Calculated properties

compound, case, method, remark, result
amorphous Ga-Zn oxide (Ga:Zn = 1:5), "Ga atom (bonded to 4 O; 3.84 Å from the defect) at an O vacancy holding two H (charge 0; as two H on metals; the missing O was bonded to 1 Ga and 3 Zn; nearest metals Ga at 1.8 Å, Zn at 2.0 Å, Zn at 2.7 Å, Zn at 2.8 Å and Zn at 3.1 Å)", LAK on r2SCAN geometries, such values missed their lab check; a learned potential made the glass, C_Q(⁷¹Ga) 16.6 MHz
α-cristobalite SiO₂(101) slab with 4.9 single Si–OH groups per square nanometer of surface, "reaction La-O-H* + ZrCl4 → La-O-ZrCl3* + HCl (next cycle's ligand exchange; following O-H* + LaCp3 → O-La(C5H5)2* + CpH and then O-La(C5H5)2* + H2O → O-La(C5H5)(OH)* + CpH and then O-La(C5H5)(OH)* + H2O → O-La(OH)2* + CpH; the grafted La is bonded to two O and two OH of the surface), simulation cell of area 1.63 nm²", transition-state theory on r2SCAN+rVV10, this method missed its lab check on barriers; a lower path may exist; the products lie above the transition state; the starting surface has a lower form, "log10 surface reaction rate constant (s⁻¹, from the adsorbed state, 100 °C) -1.2; log10 surface reaction rate constant (s⁻¹, from the adsorbed state, 200 °C) 2.0; log10 surface reaction rate constant (s⁻¹, from the adsorbed state, 300 °C) 4.0; log10 surface reaction rate constant (s⁻¹, from the adsorbed state, 400 °C) 5.5"